At the ωB97M-V/SMD//B3LYP-D4 level, the transition state in the aqueous cleavage of the Ga-O bond of Ga(OH)2(H2O)-OZn(OH)(H2O)2 (a cluster model of an oxide of In, Ga, Zn or Sn, such as IGZO or ITO) by water (3 further explicit waters, in pure water, hydrolysis; at this point: Ga-O breaks) shows a Ga-O Wiberg bond order (bond to the leaving group) of 0.12.